First-principles data

Within derived from a search for surface states (r2SCAN), BeGeN2 [Pbam] is found to have a bulk bandgap retention at the surface with a semilocal functional of 99 %.
Within derived from a search for surface states (r2SCAN), Sr₄GeSi₃O₈(OH)₈ [P2, No. 3] (remark: may differ on a face or cut of like energy) is found to have a bulk bandgap retention at the surface with a semilocal functional of 91 %.
Ir₂Si₃S₃ [R3̄, No. 148] was studied in derived from a search for surface states (r2SCAN) (remark: may differ on a face or cut of like energy), where its bulk bandgap retention at the surface with a semilocal functional equals 63 %.
Within derived from a search for surface states (r2SCAN+rVV10), CdBeTe₂ [Pna2₁, No. 33] (remark: may differ on a face or cut of like energy) is found to have a bulk bandgap retention at the surface with a semilocal functional of 100 %.